Crystal & Symmetry & Case & Functional & Remark & Result \\
\hline
MgLi2SiS4 & No. 1 & - & B3LYP & - & median energy of the optical transitions 8.226 eV \\
lead orthogermanate & No. 139 & - & GGA-PBEsol & - & median energy of the optical transitions 5.704 eV \\
GeZrO3 & Pm-3m & - & r²SCAN & - & median energy of the optical transitions 4.754 eV \\
Li3N & Cmcm & - & HSE & - & median energy of the optical transitions 6.574 eV; energy relative to the Pm-3m structure -3.39 meV/atom \\
ordered GaP0.25As0.25Sb0.5 & No. 38 & - & TM & doubtful: the cell isn't fully relaxed & median energy of the optical transitions 3.509 eV \\
Pb2Cd3SnS6 & No. 156 & same cell size and shape as Pb2Cd3SnSe6 & MS-PBEl & doubtful: a control may not isolate what it is meant to, or may not be quite as described & median energy of the optical transitions 3.647 eV \\
bismuth vanadate & No. 63 & - & HSE & - & median energy of the optical transitions 7.316 eV \\
ordered In0.6Ga0.4As0.2Sb0.8 & No. 44 & - & mTASK & - & median energy of the optical transitions 3.715 eV \\
alpha-magnesium sesquicarbide & - & - & GGA-PBEsol & - & median energy of the optical transitions 4.621 eV \\
InPS3 & No. 71 & - & rSCAN & - & median energy of the optical transitions 5.197 eV \\
Sb2S3 & R-3c & - & TM & - & median energy of the optical transitions 3.787 eV \\
silicon tetraiodide & No. 217 & - & rev-vdW-DF2 & - & median energy of the optical transitions 5.904 eV \\
zinc metatitanate & No. 62 & - & evGW@r2SCAN & - & median energy of the optical transitions 8.265 eV \\
AuTlI4 & No. 12 & at a pressure of 1 GPa & r²SCAN & - & median energy of the optical transitions 2.149 eV \\
cubic perovskite KYbF3 & - & - & r²SCAN & 4f levels left out & median energy of the optical transitions 17.30 eV \\
HRhS2 & Pmn21 & - & G0W0+BSE & - & median energy of the optical transitions 1.764 eV \\